Computed values

A C atom (bonded to 3 H and C; one of 2 alike) of intact adsorbed acetylacetone (enol) on SiO2 (amorphous, dried, strained and exposed Si, free OH: 1.4/nm²) (adsorbate coverage of 0.69 per nm²) was studied in r2SCAN ΔSCF on r2SCAN+rVV10 geometries (remark: not checked against measurements; one small patch, and a learned potential made the glass; the surface is metastable, as it has a lower form; at best metastable, as a reacted form is lower), where its core-level C 1s binding-energy shift relative to C bonded to 3 H and C in gaseous Hacac, a mean over 2 such atoms equals 0.28 eV, its initial-state part of the C 1s shift (relative to C bonded to 3 H and C in gaseous Hacac, a mean over 2 such atoms) equals 1.05 eV and its final-state (screening) part of the C 1s shift (relative to C bonded to 3 H and C in gaseous Hacac, a mean over 2 such atoms) equals -0.77 eV.
Within HSE06 ΔSCF on r2SCAN+rVV10 geometries, a C atom (in C7H11HfN; bonded to H, 2 C and Hf; one of 5 alike) of the adsorbed product of the step O-H* + O-Hf(C5H5)(NMe2)2* → (O)2Hf(C5H5)(NMe2)* + HNMe2 (earlier: HfCp(NMe2)3 binds at O-H and loses NMe2 as HNMe2) on hydroxylated monoclinic ZrO2(001), with 7.5 bridging OH per nm² (coverage 0.93 per nm²) (remark: not checked against measurements; the product may have lower forms) is found to have a C 1s binding energy shift relative to C bonded to H, 2 C and Hf in gas-phase HfCp(NMe2)3 of -0.22 eV.